Calculated properties

| Formula | Space group | Case | Theory | Remark | Result |
|---|---|---|---|---|---|
| hydrogen outdiffusion at the copper (111) surface | - | most weakly bound atom of a 15.8 atoms/nm² H adlayer (8 per cell), the rest remaining adsorbed, from its most stable site at a depth of 2.15–4.3 Å to its most stable subsurface site within 2.15 Å of the surface | rev-vdW-DF2 | not checked against measurements; the saddle leads to a state with another adatom moved | overall electronic energy barrier (w/o ZPVE) 0.17 eV; ZPE correction to Ea 0.03 eV; frequency factor at 300 °C 7.3e+12 s⁻¹ |
| bixbyite In$_{2}$O$_{3}$ | Ia-3 | Er on the In site, C2-symmetric In site, neutral, 1e20 defects/cm³, 300 K, relaxation-time approximation | PBEsol (partly with r2SCAN force constants) + T-matrix and Boltzmann transport | the same calculation in r2SCAN missed its lab check | phonon frequency f_50 at 50% of the accumulated κph 1.5 THz; MFP below which phonons contribute 50% of the lattice thermal conductivity 120 nm |
| MoO adsorbed on the Mo (110) facet | - | - | optB88-vdW//rev-vdW-DF2 | the same calculation in rev-vdW-DF2 missed its lab check | formation energy relative to Mo(s), H2O(g) and H2(g) -0.41 eV |
| fluorinated anatase TiO2(101), with 10.3 F per nm² | - | ligand transfer F* + SiCl2(CH3)2 → Cl* + SiFCl(CH3)2, which hands Cl to a top Ti atom (originally bonded to 4 O and 2 F), 1.16 nm² cell | RPBE//r2SCAN+rVV10 | not checked against measurements; includes a rearrangement after desorption | desorption energy of the product molecule -1.50 eV |
| amorphous 1:3:2 indium-gallium-zinc oxide | - | Zn atom (bonded to 4 O; to 5 O without the defect; 2.31 Å from the defect) at an O vacancy holding two H (charge +2; as one H on metal and a hydroxyl; the missing O was bonded to 1 In, 1 Ga and 2 Zn; nearest metals Ga at 1.7 Å, Zn at 2.1 Å, Zn at 2.3 Å, In at 2.8 Å and Ga at 3.5 Å) | LAK on r2SCAN geometries | such values missed their lab check; a learned potential made the glass | ⁶⁷Zn NMR quadrupolar coupling parameter C_Q 27.2 MHz |
| single layer of MoS2 in which 2.9 S per nm² have been exchanged for O | - | removal of one surface atom as MoO3(g), surface area of 1.40 nm² per cell | RPBE//r2SCAN+rVV10 | not checked against measurements; an upper bound | removal energy at the easiest site found, with any ligands taken from the surface 9.63 eV |
| amorphous 1:2:1 indium-gallium-zinc oxide | - | H on metal at an O vacancy holding two H (charge 0) | HSE06 on r2SCAN geometries | such values missed their lab check, which had only other elements; a learned potential made the glass; some sites include a lasting rearrangement of the glass | average absolute value of C_Q(²H) across 8 sites 0.059 MHz; unsigned quadrupolar coupling C_Q of the ²H nucleus, lowest value among 8 sites 0.041 MHz; magnitude of the ²H NQCC C_Q, highest of 8 sites 0.080 MHz; 1σ width of the distribution of ²H quadrupolar coupling (C_Q) magnitudes over 8 sites 0.014 MHz |
| LuSi (lutetium monosilicide) | Cmcm | N_i defect | RPBE + defect scattering theory | not checked against measurements | orientationally averaged specific residual resistivity (dilute limit) 33.4 μΩ cm per at.% |
| bare W(110) versus amorphous Al2O3 with 7.2 OH per nm² | - | initial uptake of tetrakis(dimethylamido)hafnium after the inhibitor acetic acid (100 Pa; a layer with a one-molecule gap in each cell wherever it stays), precursor at 10 Pa | transition-state theory on optB88-vdW//r2SCAN+rVV10 (no better than guessing on published processes) | r2SCAN+rVV10 missed its lab check on sticking probabilities; first steps on ideal surfaces, not a film's selectivity; one patch of a glass that a learned potential made; the slab has a lower form; this approach missed its lab check on selectivity; uptake on Al2O3 may be too low; uptake on W(110) is rough | log10 uptake rate on W(110) minus log10 uptake rate on Al2O3 at 150 °C -11.3; log10 uptake rate on W(110) minus log10 uptake rate on Al2O3 at 250 °C -9.3 |
| Ru (ruthenium) | P6_3/mmc | Re substituting for Ru at the unstable stacking fault for 1/3[1-100] slip on (0001) | PBEsol on r2SCAN geometries | not checked against measurements; the reference site may not be converged | E_seg at the site nearest the fault plane, negative for binding 0.043 eV; segregation energy at the lowest-energy site near the fault (negative = bound) -0.043 eV |
| parallel bilayer of GaS on H-MoTe2 sliding from AbA BccB to AbA CaaC stacking | - | site order bottom to top, uppercase = anion, coherently strained layers | LDA | not checked against measurements | lattice parameter a 3.498 angstrom; electrostatic potential step change (top − bottom, in vacuum) 80.4 mV; switchable 2D polarisation (half the magnitude of the change in vertical dipole per unit area) 0.356 pC/m; sliding barrier (out of AbA BccB stacking) 25.71 meV per unit cell; sliding barrier per area (out of AbA BccB stacking) 2.426 meV/Å²; sliding barrier (out of AbA CaaC stacking) 9.16 meV per unit cell |
| amorphous InGaZnO4 (cooled at 270 K/ps) | - | O atom (bonded to 1 Ga and 3 Zn; 3.93 Å from the defect) at interstitial H (charge +1; as a hydroxyl; nearest metals Ga at 2.3 Å, Zn at 2.5 Å, Zn at 2.7 Å, In at 2.8 Å and In at 3.5 Å) | LAK on r2SCAN geometries | such values missed their lab check; a learned potential made the glass; includes a lasting rearrangement of the glass | electric quadrupole coupling constant C_Q of the O-17 nucleus -2.74 MHz |
| INT2 for Ge–O bond cleavage in GeCl3-OGeH3 (GeO2 cluster model) by aqueous HF2⁻ | - | 3 further explicit waters, etchant at 1 mol/L, associative path; at this point: adduct | ωB97M-V/SMD//B3LYP-D4 | - | Ge-O WBO (bond to leaving group) 0.57; IAO charge on the central Ge atom 1.32 e; IAO charge on the leaving O -0.86 e; Wiberg index of the Ge–F bond just formed 0.46 |
| Ni2SrP4 | Fddd | r2SCAN-relaxed structure, a < b < c | HSE | - | ρλ along the a axis at constant λ 29.9 ×10⁻¹⁶ Ω m²; resistivity–mean free path product for transport along b, constant-λ approximation 20.8 ×10⁻¹⁶ Ω m²; resistivity–mean free path product for transport along c, constant-λ approximation 39.5 ×10⁻¹⁶ Ω m²; ρλ product (constant mean free path, from the direction-averaged conductivity) 28.1 ×10⁻¹⁶ Ω m² |
| isolated neutral F–Ir diatomic system | - | lowest-energy state found, zero impact parameter, as a function of c.m. collision energy | scalar-relativistic LDA | not checked against measurements; lacks spin-orbit coupling, which matters here | closest-approach distance at 1 eV 1.376 angstrom; closest-approach distance at 3 eV 1.339 angstrom; closest-approach distance at 10 eV 1.248 angstrom; closest-approach distance at 30 eV 1.108 angstrom; closest-approach distance at 100 eV 0.901 angstrom; closest-approach distance at 300 eV 0.701 angstrom |
| amorphous SiO2 containing one OH for every six silicon atoms (simulated as Si36O75H6) | - | reaction Si-OH + H2 → Si-H + H2O of one molecule with one Si-OH bond, at one 1.6 Å bond selected for low product energy, attacked Si coordinated by 4 O, leaving O by 1 H and 1 Si, Si–O–H angle 118° | r2SCAN on r2SCAN+rVV10 geometries | the same calculation in r2SCAN+rVV10 missed its lab check on reaction energies; the glass is a bond-switching model | net reaction energy (zero at infinitely separated molecule and glass, byproduct evolved as free gas, exothermic negative) 0.93 eV |